{"formula": "gaseous F2", "case": "name: fluorine", "xc": "ωB97X-D3(BJ)", "Hirshfeld net atomic charge on each fluorine [e]": 0.00}
{"formula": "amorphous Ta2O5 with 4.7 OH per nm²", "case": "reaction O-H* + MoCl5 → O-MoCl4* + HCl at a full inhibitor layer of (dimethylamino)trimethylsilane (bound by SiMe3(NMe2) + H* → SiC3H9* + C2H7N; 3.9 per nm²), 1.27 nm² cell, gas at 10 Pa", "xc": "transition-state theory on rev-vdW-DF2//r2SCAN+rVV10", "remark": "not checked against measurements; a surface atom is drawn up, over an unknown barrier; from a constrained structure, not a true saddle; one patch of a glass that a learned potential made; the slab has a lower form; with estimated vibrations", "log10 of the rate constant from the adsorbed state in s⁻¹ at 400 °C": -19.0}
{"formula": "vacuum-separated Hf0.5Zr0.5O2 (100) slab containing 6 cation planes and constructed from the antipolar orthorhombic structure (space group Pbca)", "case": "indexed on a 10.0 × 5.2 × 5.1 Å cell, Hf and Zr in alternate planes, with 3 H2O taken up on each face per 27 Å² cell", "xc": "HSE06 on r2SCAN+rVV10 geometries", "remark": "the same calculation in r2SCAN+rVV10 missed its lab check", "E_surf (mean of both faces, relative to the crystal and free H2O at 0 K) [J/m2]": -0.30, "average adsorption energy E_ads per H2O molecule, referenced to the clean slab (negative if favourable) [eV]": -1.184}
{"formula": "vacuum-separated HfO2 (001) slab containing 6 cation planes and constructed from the non-centrosymmetric orthorhombic structure (space group Pca2_1)", "case": "polar axis c, with 3 H2O taken up on each face per 26 Å² cell, faces named by its polarization as cut", "xc": "one-shot HSE06 on r2SCAN+rVV10 orbitals and geometries", "remark": "not checked against measurements; the film left that phase as it relaxed, and what it became depends on the search; some molecules are loosely bound and turn easily; sensitive to the arrangement of H; the k-mesh can miss a band edge", "surface ionization energy at the positive end of the polarization [eV]": 7.07, "ionization energy (IE) at the face with negative polarization charge [eV]": 8.35, "electron affinity of the positive polar surface [eV]": 1.22, "electron affinity (negative polarization face) [eV]": 2.50, "calculated band gap (counting any surface states) [eV]": 5.85}
{"formula": "amorphous InGaO_x (In/Ga = 1/1)", "case": "O atom (bonded to 2 In and 1 Ga; 2.35 Å from the defect) at an O vacancy (charge +2; the missing O was bonded to 2 In and 1 Ga; nearest metals In at 2.1 Å, Ga at 2.5 Å, In at 2.6 Å, In at 3.2 Å and In at 3.3 Å)", "xc": "r²SCAN", "remark": "not checked against measurements; a learned potential made the glass; includes a lasting rearrangement of the glass; without the cell's charged background, about 0.2 eV higher per unit of positive charge; with the core hole its sign may differ", "initial-state O 1s binding energy relative to the average for oxygen in the defect-free film [eV]": -0.14, "initial-state contribution to the O 1s binding energy shift, referenced to the same atom with no defect present [eV]": 0.15}
{"formula": "polar orthorhombic (Pca21) HfO2 with Sc on 3.12% of the cation sites and H on 1.56% of the anion sites", "case": "stress-free, one quasi-random Hf31ScO63H cell", "xc": "r²SCAN", "remark": "not checked against measurements", "a-axis lattice parameter [Å]": 5.242, "b [Å]": 5.028, "lattice constant c [Å]": 5.061}
{"formula": "a vacancy of Ni in amorphous Ni50Ta50", "case": "mean over sites", "xc": "RPBE on r2SCAN geometries", "remark": "not checked against measurements; a learned potential made the glass; only 2 sites gave a value; sites were chosen for an easy hop of the host's atom", "vacancy-mediated migration barrier of an adjacent Ni atom into the empty site [eV]": 1.35}
{"formula": "clean Si(001)-(2×1) apart from the reaction site", "case": "reaction SiCl2* → SiCl* + Cl* (decomposition of an adsorbed fragment; the group's Cl moves to a surface Si atom that is bonded to its site) bridging neighbouring atoms of two dimers in one row (Si and Si), 2.36 nm² cell", "xc": "r2SCAN+rVV10", "remark": "a state with two lone dangling bonds may have a lower, spin-polarized form", "d(Cl-Si) of the new bond, product [Å]": 2.08}
{"formula": "rutile-type TiO2 with 2 substitutional Al on the Ti sublattice and 1 vacancy on the O sublattice per 8-formula-unit cell", "case": "one quasi-random cell, stress-free, space group Cm, the ideal rutile cell's axes a ≤ b, single domain at 0 K and fixed strain", "xc": "r2SCAN+rVV10 with PBEsol's Born charges and ε∞", "remark": "this method missed its lab check; undoped rutile TiO2 comes out much too soft", "lowest principal static dielectric constant": 30.2, "intermediate principal static relative permittivity": 39.8, "largest eigenvalue of the static dielectric tensor": 51.4}
{"formula": "a-In–Ga–Zn–O with cation ratio In:Ga:Zn = 1:3:2", "case": "O atom (bonded to 2 In and 1 Ga at 1.81 to 2.18 Å), defect-free, quenched sample 2", "xc": "HSE06 on r2SCAN geometries", "remark": "such values missed their lab check; a learned potential made the glass", "¹⁷O quadrupole coupling C_Q (eQV_zz/h) [MHz]": 3.81}
{"formula": "bare Mo(110)", "case": "reaction Ta(NtBu)(NMe2)3 → C10H26N4Ta* + H* (by C-H scission; Ta(NtBu)(NMe2)3 = (tert-butylimido)tris(dimethylamido)tantalum), 1.12 nm² cell", "xc": "r2SCAN+rVV10", "remark": "this method missed its lab check on barriers; crowded by its periodic images", "ETS − EIS, with the adsorbed state as initial state (IS) [eV]": 0.62, "apparent barrier (transition state vs. separated reactants) [eV]": -3.50}
{"formula": "ZrCl4 on unpassivated, bare Ni(111)", "case": "coverage 1.20 per nm², intact", "xc": "r2SCAN+rVV10", "remark": "this method missed its lab check", "binding energy to the surface (negative if bound) [eV]": -2.58}
{"formula": "gaseous SiF2Cl2", "case": "name: dichlorodifluorosilane", "xc": "ωB97M-V//ωB97X-D3(BJ)", "remark": "not checked against measurements", "E(neutral) − E(anion) at the anion's equilibrium geometry [eV]": 2.74}
{"formula": "reaction Al(C2H5)3(g) + Co(CO)3(NO)(g) → CoAl(s) + 3 C2H4(g) + 3 CO(g) + 3/2 H2(g) + NO(g)", "xc": "RPBE//rev-vdW-DF2", "remark": "this method missed its lab check, putting depositions too far uphill", "reaction energy (electronic) [eV]": 4.72, "Gibbs free energy of reaction at 200 °C and 1 bar partial pressure of each gas [eV]": 0.04, "Gibbs free energy of reaction at 300 °C and 1 bar partial pressure of each gas [eV]": -0.81, "Gibbs free energy of reaction at 400 °C and 1 bar partial pressure of each gas [eV]": -1.65}
{"formula": "decomposition of adsorbed AlH(CH3) to adsorbed AlH and adsorbed CH3 on Al/Rh-terminated RhAl(110)", "xc": "harmonic transition-state theory on RPBE//rev-vdW-DF2", "remark": "the barrier may be far too high, as the path may not begin at the reactant's lowest pose", "log10 of the reverse reaction rate per site in s⁻¹ at unit coverages and 300 °C": 9.3}
{"formula": "isolated neutral F–Ga atom pair", "case": "lowest electronic state found, relative to the separate atoms", "xc": "scalar-relativistic MP2", "remark": "not checked against measurements", "two-body interaction energy at 0.45 Å separation [eV]": 749.7, "two-body interaction energy at 0.5 Å separation [eV]": 545.2, "two-body interaction energy at 0.6 Å separation [eV]": 306.9, "two-body interaction energy at 0.7 Å separation [eV]": 183.1, "two-body interaction energy at 0.8 Å separation [eV]": 111.5, "two-body interaction energy at 0.9 Å separation [eV]": 64.22}
{"formula": "one F atom replacing one O atom in amorphous In-Zn oxide (In:Zn atomic ratio 2:1)", "case": "at an O site originally bonded to Zn at 1.90 Å, In at 2.05 Å, In at 2.08 Å, Fermi level at the conduction band minimum, against ½F2 and ½O2", "xc": "r²SCAN", "remark": "a learned potential made the glass; not checked against measurements; one site in one model", "energy of formation for charge state +1 [eV]": -1.71}
{"formula": "ion-pair production in the gas phase (e + MoCl4 → MoCl3⁺ + Cl⁻ + e)", "xc": "B2GP-PLYP-D3(BJ)//ωB97X-D3(BJ)", "remark": "not checked against measurements", "Eth (thermochemical, 0 K) [eV]": 8.84}
{"formula": "CoSi2(111) without adsorbates, its outer trilayer consisting of one Co plane between two Si planes", "case": "N atom (bonded to 2 C and Si, and to Si of the surface) of intact adsorbed SiMe3(NMe2), coverage 0.91 per nm²", "xc": "r2SCAN ΔSCF on r2SCAN+rVV10 geometries", "remark": "its lab check passed, but had no case like this", "BE(N 1s) relative to the Fermi edge with single-line experimental calibration [eV]": 399.58}
{"formula": "H/Ge(100)-(2×1) at one H per dimer atom", "case": "reaction Ge-H* + SiH2Cl2 → Ge-Cl* + SiH3Cl, 1.28 nm² cell", "xc": "ωB97M-V//r2SCAN+rVV10", "remark": "r2SCAN+rVV10 missed its lab check on barriers", "ETS − EIS, with the adsorbed state as initial state (IS) [eV]": 1.56, "apparent barrier (transition state vs. separated reactants) [eV]": 1.15}
{"formula": "(2×2)-O/Ru(0001) (0.25 ML, hcp hollow)", "case": "Cl atom (bonded to In, and to Ru of the surface; one of 2 alike) of intact adsorbed InCl3, coverage 0.99 per nm²", "xc": "PBEsol ΔSCF on r2SCAN+rVV10 geometries", "remark": "not checked against measurements; partly dissociated, with a bond stretched by over 18%; at best metastable, as a reacted form is lower", "Cl 2p3/2 XPS chemical shift referenced to Cl bonded to In in the free InCl3 molecule after addition of the adsorbate-free surface's work function [eV]": -3.03}
{"formula": "cubic Y2O3", "sg": "#206", "case": "missing Y atom (V(Y)), charge -3, on the Y site with 6 O at 2.28 Å, atom: O with 3 Y at 2.13 to 2.24 Å, 2.6 Å from the defect", "xc": "r2SCAN ΔSCF", "remark": "such values missed their lab check", "EB(O 1s) − EB(O 1s, perfect crystal) [eV]": -1.47, "initial-state term of ΔEB(O 1s) (defective minus perfect crystal) [eV]": -1.46, "final-state term of the O 1s CLS (referenced to the defect-free bulk) [eV]": -0.01}
{"formula": "Ti(N(CH3)2)2(C2H5)Cl adsorbed on Al-terminated Al3Ti(110)", "xc": "rev-vdW-DF2", "shortest Ti–Al bond length between adsorbate and surface [Å]": 2.80, "shortest bond from adsorbate Ti to surface Ti [Å]": 2.86, "shortest C–Al bond length between adsorbate and surface [Å]": 2.43, "shortest N–Al bond length between adsorbate and surface [Å]": 1.96, "shortest Cl–Al bond length between adsorbate and surface [Å]": 2.44, "maximum Ti-C bond length within the adsorbate [Å]": 2.52}
{"formula": "SiGe (space group F-43m) doped with 8.7×10²⁰ cm⁻³ B occupying 3.7% of the Si sublattice", "case": "ordered alloy, periodic array of neutral dopants, at the undoped r2SCAN lattice, no spin-orbit coupling", "xc": "HSE06 on r2SCAN geometries", "remark": "not checked against measurements", "EV − EF (undoped host with the same number of holes in jellium) [eV]": 0.334}
{"formula": "isolated neutral S–Cr atom pair", "case": "lowest electronic state found, head-on collision, by centre-of-mass energy", "xc": "scalar-relativistic PBE0", "remark": "not checked against measurements", "classical turning point at 1 eV [Å]": 1.607, "classical turning point at 3 eV [Å]": 1.536, "classical turning point at 10 eV [Å]": 1.378, "classical turning point at 30 eV [Å]": 1.168, "classical turning point at 100 eV [Å]": 0.908, "classical turning point at 300 eV [Å]": 0.693}
{"formula": "sapphire (Al2O3)", "case": "Cu at an interstitial site (Cu(i)), charge 0, spin 1/2, about C1 symmetry, nucleus: O with 4 Al at 1.89 to 2.03 Å and 1 Cu at 2.33 Å, 3.7 Å from the atom with the most spin", "xc": "HSE06", "remark": "this charge is never the stable one", "principal component of A(¹⁷O) with the smallest absolute value [MHz]": -22.3, "oxygen-17 hyperfine interaction tensor eigenvalue with the middle absolute value [MHz]": -22.3, "¹⁷O HFC principal value Aii (greatest in magnitude) [MHz]": -27.1, "core-polarization contribution to the ¹⁷O isotropic hyperfine coupling constant [MHz]": 0.67}
{"formula": "a-InGaZnO4", "case": "O atom (of a hydroxyl; neighbours Zn at 1.94 Å (which has 4 O), Ga at 1.94 Å (5 O); H at 0.994 Å; 0.99 Å from the defect) at interstitial H (charge -1; as a hydroxyl; nearest metals Zn at 2.4 Å, Ga at 2.5 Å, Ga at 2.7 Å, Zn at 2.9 Å and Zn at 2.9 Å)", "xc": "r²SCAN", "remark": "not checked against measurements; a learned potential made the glass; it may ionize in a larger cell; metals trap two of the electrons, and in HSE06 such forms are almost never as stable as charge +1; without the cell's charged background, about 0.2 eV higher per unit of positive charge; with the core hole its sign may differ", "initial-state O 1s binding energy relative to the average for oxygen in the defect-free film [eV]": 0.31, "initial-state contribution to the O 1s binding energy shift, referenced to the same atom with no defect present [eV]": 0.09}
{"formula": "gas-phase reaction GeH3(tBu) → GeH2 + isobutane", "xc": "PBE0-D3(BJ)", "remark": "the same calculation in ωB97M-V missed its lab check", "one-step enthalpic barrier at 298 K [kJ/mol]": 233.2, "ΔS‡ (298 K, 1 bar), one step [J/(mol K)]": 14}
{"formula": "Ru(EtCp)2 adsorbed on Si0.5Ge0.5(100)-(2×1), with one H on each dimer atom", "case": "coverage 0.82 per nm², intact", "xc": "RPBE-D3//r2SCAN+rVV10", "remark": "not checked against measurements; one random arrangement of the alloy", "binding energy to the surface (negative if bound) [eV]": -0.61}
{"formula": "low-k organosilicate glass (SiCOH) with a 1:3 CH3:Si ratio (Si30C10O55H30 supercell)", "case": "one CH4 molecule, at one cell's lowest site, centred 3.06 Å from the nearest atom of the undisturbed glass, closest contact H to H 2.83 Å", "xc": "PBE0-D3(BJ) on r2SCAN+rVV10 geometries", "remark": "not checked against measurements; the glass is a bond-switching model", "solution energy (relative to the free gas, negative if bound) [eV]": -0.32}
{"formula": "monoclinic HfO2(001)/amorphous SiO2 stack", "case": "O atom (bonded to 2 Hf at 1.89 to 2.03 Å with an angle of 113°; 4.5 Å from the defect's centre; 0.3 Å into the monoclinic HfO2 from the interface) at an O vacancy with added 2 H (charge 0; 0.3 Å into the amorphous SiO2 from the interface) in a stack", "xc": "HSE06", "remark": "one small model of the interface; atoms move off their sites", "ground-state O partial charge from intrinsic atomic orbitals [e]": -0.70}
{"formula": "C2H4 on (131)-oriented C54 TiSi2 with a mixed Si/Ti terminating layer (crystal axes chosen so that a < b < c)", "xc": "RPBE//rev-vdW-DF2", "remark": "the same calculation in rev-vdW-DF2 missed its lab check", "ΔE_ads (negative for stable adsorption) [eV]": -0.65, "formation energy referenced to gas-phase CH4 and H2 [eV]": 1.78}